Computed values

AlCrO2(OH)2 (space group Pm) by derived from Berry phases under strain for piezoelectricity (r²SCAN+U, with HSE06's ε∞) => clamped piezoelectric film sensing FoM 8.1 GV/m
MnSiN2 (space group Pna21) by derived from Berry phases under strain for piezoelectricity (r²SCAN, with HSE06's ε∞) => clamped piezoelectric film sensing FoM 8.3 GV/m